According to r2SCAN+rVV10, the band of the scissor of CH2 bonded to C and N (mixed with the antisymmetric deformation of CH3 bonded to C; the higher in wavenumber of 2 such; one mode per cell) at the reacting site before the step O-H* + (O)2Hf(NEtMe)2* → (O)3Hf(NEtMe)* + HNEtMe (earlier: Hf(NEtMe)4 binds at O-H and loses NEtMe as HNEtMe, then the grafted group loses NEtMe as HNEtMe to another O-H) on a-SiO2 terminated by OH at an areal density of 4.1 nm⁻² (1.5 nm² supercell) (remark: one small patch, and a learned potential made the glass) has a share of the assigned vibration in the band of 44 %.
According to r2SCAN+rVV10, the band of the bend of NH bonded to two Si (mixed with the torsion of NH2 bonded to Si; the 3rd highest in wavenumber of 3 such; one mode per cell) at the reacting site before the step N-HfCl3* + NH3 → N-HfCl2(NH2)* + HCl (earlier: HfCl4 binds at N-H and loses Cl as HCl) on NH2/NH-terminated β-Si3N4(0001) (6.0 NH2 nm⁻², 6.0 NH nm⁻²) (1.5 nm² supercell) has a share of the assigned vibration in the band of 54 %.
At the r2SCAN+rVV10 level, the band of the torsion of CH3 bonded to C (mixed with the skeletal bend at Ga bonded to two C and two O; one mode per cell) at the reacting site after the step O-H* + GaEt3 → O-GaEt2* + C2H6 on (-111) facet of monoclinic HfO2 hydroxylated to 2.3 terminal and 2.3 bridging OH sites per nm² (1.3 nm² supercell) (remark: the product may have lower forms) shows a share of the assigned vibration in the band of 66 %.
According to r2SCAN+rVV10, the band of the bend of CH bonded to two C and Ru (mixed with the rock of CH2 bonded to two C; the 4th highest in wavenumber of 5 such; 8 modes per cell) at the reacting site after the step Ru(EtCp)2 → C14H17Ru* + H* (Ru(EtCp)2 dissociates at a C-H bond of an ethyl's CH3) on bare (111)-oriented Ir (1.0 nm² supercell) (remark: the product may have lower forms) has a share of the assigned vibration in the band of 69 %.